Calculated properties

[ωB97M-V/C-PCM//B3LYP-D4] the aqueous cleavage of the Si-N bond of Si(OH)3-NH2 (a cluster model of silicon nitride) by HF2⁻, 6 further explicit waters, etchant at 1 mol/L, associative path (remark: this method missed its lab check; ωB97M-V's Si-N barriers are far below those from measured etch rates): largest free energy barrier at 25 °C measured from the reactants or any preceding minimum = 28.4 kJ mol⁻¹, common logarithm of the transition-state theory (TST) rate per bond per second in 1 molar etchant at 25 °C = 7.8
[LC-ωPBE-D3(BJ)/SMD//B3LYP-D4] germanium Ge-Ge bond oxidation (aqueous, oxidizer H2O2, cluster model GeH2(GeH3)-GeH3), one-step oxidation, [etchant] = 1 M, 6 extra explicit H2O (remark: this method missed its lab check; ωB97M-V's barriers for Ge and SiGe are far above those from measured etch rates): largest free energy barrier at 25 °C measured from the reactants or any preceding minimum = 204.2 kJ mol⁻¹, common logarithm of the transition-state theory (TST) rate per bond per second in 1 molar etchant at 25 °C = -23.0